Simulation summary

With RPBE//r2SCAN+rVV10, we obtain for the reaction Ni* + pyridine(g) → Ni(py)* (py = pyridine) at a top Ni atom (originally bonded to 5 F) on NiF2(110) (1.20 nm² cell) (remark: not checked against measurements) an energy change on ligand uptake of -0.95 eV.